Computed values

crystal	system	theory	Co-N distance (bond that the reaction breaks) [Å]	Co-N Mayer bond order (bond that the reaction breaks)	B-H distance (bond that the reaction breaks) [Å]	B-H Mayer bond order (bond that the reaction breaks)	Co-H distance (bond that the reaction forms) [Å]	Co-H Mayer bond order (bond that the reaction forms)
an intermediate of the gas-phase ligand exchange Co(Me-amd)2 + BH3 → CoH(Me-amd) + BH2N(C(CH3)(NCH3))(CH3)	quartet, with both the old and the new bonds; Me-amd: N,N'-dimethylacetamidinate	ωB97X-D3(BJ)	2.00	0.55	1.27	0.71	1.85	0.28